Simulation summary

Y2Pd5Cu5 (space group No. 47) was studied in DFT (r2SCAN), where its interband ε2 (0.5 eV) equals 77, its interband ε2 (0.75 eV) equals 71, its interband ε2 (1 eV) equals 38, its interband ε2 (1.25 eV) equals 25, its interband ε2 (1.5 eV) equals 20 and its interband ε2 (2 eV) equals 16. Sc4TiN4 (space group No. 87) was studied in DFT (r2SCAN), where its interband ε2 (0.5 eV) equals 33, its interband ε2 (0.75 eV) equals 20, its interband ε2 (1 eV) equals 28, its interband ε2 (1.25 eV) equals 16, its interband ε2 (1.5 eV) equals 8.1 and its interband ε2 (2 eV) equals 4.2. Sr2Pt4AuGe3 (space group No. 115) was studied in DFT (r2SCAN), where its interband ε2 (0.5 eV) equals 67, its interband ε2 (0.75 eV) equals 47, its interband ε2 (1 eV) equals 28, its interband ε2 (1.25 eV) equals 21, its interband ε2 (1.5 eV) equals 17 and its interband ε2 (2 eV) equals 11. Within DFT (r2SCAN), WNi2Ir (space group Pmmn) is found to have an interband ε2 (3 eV) of 28 and an interband ε2 (5 eV) of 9.4. La4Pd3Cu (space group No. 25) was studied in DFT (r2SCAN), where its interband ε2 (0.5 eV) equals 50, its interband ε2 (0.75 eV) equals 33, its interband ε2 (1 eV) equals 23, its interband ε2 (1.25 eV) equals 18, its interband ε2 (1.5 eV) equals 17 and its interband ε2 (2 eV) equals 15. Within DFT (r2SCAN), V3PtC (space group No. 221) is found to have an interband ε2 (0.5 eV) of 46, an interband ε2 (0.75 eV) of 47, an interband ε2 (1 eV) of 41, an interband ε2 (1.25 eV) of 40, an interband ε2 (1.5 eV) of 34 and an interband ε2 (2 eV) of 25. NiPd2 (space group No. 139) was studied in DFT (r2SCAN), where its interband ε2 (0.5 eV) equals 67, its interband ε2 (0.75 eV) equals 48, its interband ε2 (1 eV) equals 38, its interband ε2 (1.25 eV) equals 31, its interband ε2 (1.5 eV) equals 26 and its interband ε2 (2 eV) equals 18. Within DFT (r2SCAN), Mo5SiB2 T2 phase is found to have an interband ε2 (3 eV) of 14 and an interband ε2 (5 eV) of 14.